DFT results

Q: What does MS-PBEl give for MgCuAgZn6 (space group Cm, no. 8)?
A: The density of states within about 0.4 eV of the Fermi energy is 0.265 states/eV per atom.

Task: estimate the r2SCAN result for a neutral Rh vacancy (7-fold site) in La3Rh7Au2 (space group C2/m) (36-atom cell, from the pure elements).
Answer: energy of formation 1.39 eV

Task: estimate the HSE03 result for the Sr2Ni3 (10-10) surface (space group P-3m1, no. 164) (10.5 Å thick layer) (remark: doubtful: the cells may be in different spin or electronic states, so their differences needn't come from the stated change).
Answer: density of states within about 0.2 eV of the Fermi energy 0.764 states/eV per atom

Task: estimate the r2SCAN result for a C dopant on a N site (4-fold site) in rhombohedral sodium azide (sublattice concentration 1/39).
Answer: substitutional energy 2.81 eV

Task: estimate the LDA result for a neutral B vacancy (site 4 of 4) in GaB2P3 (space group Cm, no. 8) (24-atom host supercell, chemical potentials taken from the elemental phases) (remark: doubtful: it includes the strain energy of another functional's geometry).
Answer: energy of formation 2.08 eV

Task: estimate the SCAN+rVV10 result for WIr2Al (space group P4/mmm, no. 123) (remark: doubtful: it includes the strain energy of another functional's geometry).
Answer: E_form -0.76 eV per atom

Q: What does HISS give for NbW5Mo2 (space group I4/mmm, no. 139)?
A: The density of states within about 0.4 eV of the Fermi energy is 0.299 states/eV per atom.

Q: What does OFR2 give for a Hf dopant on a Pt site (site 1 of 2) in Ni3Ti-type TiPt3 (sublattice concentration 1/24)?
A: The density of states within about 0.4 eV of the Fermi energy is 0.575 states/eV per atom.

Q: What does HSE06 give for the Ba2ZnIn (110) surface (space group Fm-3m, no. 225) (14.5 Å thick layer)?
A: The work function Φ is 2.61 eV.

Q: What does MS0 give for L1₁-ordered PtCu?
A: The density of states within about 0.4 eV of the Fermi energy is 0.573 states/eV per atom.

Q: What does MACE-MPA-0 (machine-learned potential) give for Ge4Se5O3 (space group P1, no. 1)?
A: The K_0 is 19 GPa.

Task: estimate the SCAN+rVV10 result for a neutral S-on-Au antisite defect in AuCoS2 (space group P2/c, no. 13) (32-atom host supercell, chemical potentials taken from the elemental phases) (remark: doubtful: it includes the strain energy of another functional's geometry).
Answer: energy of formation 0.81 eV

Task: estimate the r2SCAN result for a neutral Y vacancy in rhombohedral Y2Fe17 (space group R-3m) (38-atom cell).
Answer: average outward breathing displacement of the defect's nearest neighbours 0.000 Å and greatest distance moved by any host atom 0.083 Å

Task: estimate the rVV10 result for a Nb dopant on a Hf site (site 1 of 2) in HfSnS4 (space group P3m1, no. 156) (sublattice concentration 1/6).
Answer: substitutional energy 2.24 eV

Task: estimate the r2SCAN result for the Mg2ZnN2 (100) surface (space group I4/mmm, no. 139) (9.4 Å thick layer).
Answer: work function Φ 3.56 eV

Task: estimate the MACE-MPA-0 (machine-learned potential) result for a Zn dopant on a Ge site in Sr2NiGe (space group R3m, no. 160) (sublattice concentration 1/7).
Answer: substitutional energy 0.96 eV

Q: What does PBEsol+DMFT give for a Cr dopant on an Ag site in AgAlS2 (silver aluminum disulfide) (space group P3m1, no. 156) (sublattice concentration 1/9)?
A: The largest lasting magnetic moment of any d shell in the paramagnetic regime is 4.724 μ_B and the maximum equal-time d-shell moment is 4.755 μ_B.

Task: estimate the r2SCAN result for an I dopant on a S site (site 1 of 2) in a sheet of Pt3TeS4Se (sublattice concentration 1/16).
Answer: substitutional energy 0.83 eV

Task: estimate the r2SCAN result for a neutral Sc-on-Zr antisite in Sc3Zr3FeBi2 (space group P-62m) (27-atom cell, from the pure elements) (remark: doubtful: the cells may differ in a second way, such as a distortion that only some of them made, so their differences needn't come from the stated change).
Answer: energy of formation -0.53 eV

Q: What does r2SCAN+D3(BJ) give for As3PSe6 (space group Cm, no. 8)?
A: The atomic volume is 23.8 Å³ per atom.

Q: What does PBEsol give for Ag12In3Au (space group Im-3m, no. 229)?
A: The density of states within about 0.4 eV of the Fermi energy is 0.272 states/eV per atom and the alloy formation enthalpy from the Pm-3m parent compounds Ag3In and Ag3Au is -2.292 meV atom⁻¹.

Q: What does LDA give for a W dopant on a Ta site in TaPd (space group P4/nmm, no. 129) (sublattice concentration 1/16) (remark: doubtful: it includes the strain energy of another functional's geometry)?
A: The substitutional energy is 1.12 eV.

Task: estimate the mBEEF result for CuAl2-type iron distannide (remark: not the ground state).
Answer: density of states within about 0.4 eV of the Fermi energy 0.538 states/eV per atom, spin polarisation in the vicinity of the Fermi level -20.17 % and maximum atom-resolved spin moment 2.420 μ_B
Measurements on it find an ordered moment of 1.6 μB (tetragonal, for Fe, neutron diffraction).

Task: estimate the HSE06 result for FeBi2HfO6 (space group P21/c).
Answer: atomic volume 13.1 Å³ per atom